Simulation summary

r²SCAN predicts that TaRbSCl4 [C2, No. 5] (biaxially strained by -2% in the (010) plane) has a volume per atom of 28.5 A^3/atom.
r2SCAN+D4 gives ZnCdCa2Te4 [I-4, No. 82] a volume per atom of 37.0 A^3/atom.
HSE06 gives Al2NiPt [Fm-3m, No. 225] (remark: doubtful: it includes the strain energy of another functional's geometry) a formation energy per atom of -0.94 eV per atom.
HISS gives MgNb2Sc [P4/mmm, No. 123] (remark: doubtful: the average over energy may be far from the value at the Fermi level itself, and can even change the other way) a DOS near E_F (about ±0.2 eV) of 0.771 states/eV per atom.